{"formula": "subsurface interstitial O under the Ir(111) surface", "case": "the most weakly bound atom of an adsorbed layer of 15.5 O atoms/nm² (9 per cell), with the others left on the surface, most stable site up to 2.15 Å deep", "xc": "rev-vdW-DF2", "remark": "this method missed its lab check on pure metals; metastable, as a structure with a displaced host atom lies lower; reference state: metastable, as a structure with a displaced host atom lies lower", "ΔE relative to on-surface O [eV]": 1.23}
{"formula": "interstitial O in the subsurface of Al-terminated NiAl(100)", "case": "the most weakly bound atom of an adsorbed layer of 10.6 O atoms/nm² (7 per cell), with the others left on the surface, most stable site 2.15 to 4.3 Å deep", "xc": "r2SCAN+rVV10 on rescaled rev-vdW-DF2 geometries", "remark": "the same calculation in rev-vdW-DF2 missed its lab check on pure metals; the layer reconstructs the surface, and other reconstructions may be lower; a whole plane shifted sideways, so it may depend on the slab's size; metastable, as a structure with another adatom moved lies lower; reference state: metastable, as a structure with a displaced host atom lies lower", "ΔE relative to on-surface O [eV]": 3.27}
{"formula": "interstitial O in the subsurface of Si-terminated NbSi2(10-12)", "case": "the most weakly bound atom of an adsorbed layer of 9.8 O atoms/nm² (10 per cell), with the others left on the surface, most stable site 2.15 to 4.3 Å deep", "xc": "RPBE on rescaled rev-vdW-DF2 geometries", "remark": "the same calculation in rev-vdW-DF2 missed its lab check on pure metals; the layer reconstructs the surface, and other reconstructions may be lower; reference state: metastable, as a structure with one of the layer's atoms under the surface lies lower", "ΔE relative to on-surface O [eV]": 2.80}